Computed values

formula  symmetry  functional  modulus of rigidity (G) [GPa]  Young's modulus [GPa]
CoRuSiP  Pmn21  DFT-r2SCAN  126  319